Compound, Case, Functional, Remark, Si–N bond length [Å], Si–C bond length [Å], Height h above the top non-H atom of the adsorbate-free slab [Å]
bare TiN (100) substrate, "Si atom (in C3H10NSi; bonded to N and 3 C) of the adsorbed product of the step SiMe3(NHSiMe3) → SiMe3* + NHSiMe3*, coverage 0.86 per nm²", r2SCAN+rVV10, the program warned about the relaxation's electronic state; the product may have lower forms, 1.71, 1.88, 3.3